At the PBE level, a (11-20) slab of NaCrSe2 (space group #166) (film thickness 7.3 Å) shows an ionisation energy of 4.12 eV. At the PET-MAD-S 1.6 (machine-learned potential) level, Ca3Hg3AsP2 (space group #189) (remark: doubtful: the cell and its end members may not have kept one structure) shows a mixing energy relative to CaHgP and CaHgAs in the P-62m structure of -8.125 meV per atom. According to PBEsol, Y8BiSb3S6 (space group #187) has a ρ_calc of 5.120 g/cc, a mean nearest-neighbor separation of 2.787 Å, a lattice parameter a of 8.349 Å, a length of lattice vector c of 7.938 Å, a mean Sb–neighbor distance (6 nearest neighbors) of 3.133 Å and a mean Bi–neighbor distance (6 nearest neighbors) of 3.090 Å. At the r2SCAN level, a neutral K-on-Mg antisite in K6MgO4 (space group P63mc) (44-atom cell) shows an average outward displacement of the defect's nearest neighbors of 0.386 Å and a largest displacement of a host atom of 0.386 Å.